| compound | case | method | remark | result |
|---|---|---|---|---|
| hydrogen-passivated (2×1) reconstruction of the silicon (001) surface, outside the reaction site | reaction PH2C(CH3)3(g) → PHC(CH3)3* + H* (dissociative adsorption) at neighbouring atoms of two dimers in one row (bare Si and bare Si), 2.36 nm² cell | transition-state theory on ωB97M-V//r²SCAN+rVV10 | r2SCAN+rVV10 missed its lab check on barriers | log10 of the rate constant in s⁻¹ from the adsorbed state at 400 °C 10.0; log10 of the rate constant in s⁻¹ from the adsorbed state at 600 °C 10.7; log10 of the rate constant in s⁻¹ from the adsorbed state at 800 °C 11.1; log10 of the rate constant in s⁻¹ from the adsorbed state at 1000 °C 11.4 |
| a-InGaZnO4 (cooling rate 270 K/ps) | Ga atom (bonded to 5 O; to 4 O without the defect; 3.68 Å from the defect) at interstitial H (charge -1; as H on metal; nearest metals Zn at 1.7 Å, In at 1.8 Å, Zn at 2.9 Å, Ga at 3.2 Å and In at 3.4 Å) | r2SCAN | such values missed their lab check; a learned potential made the glass; usually not the lowest form at this charge; includes a lasting rearrangement of the glass | ⁷¹Ga quadrupole coupling C_Q (eQV_zz/h) 16.1 MHz; EFG asymmetry parameter η 0.72 |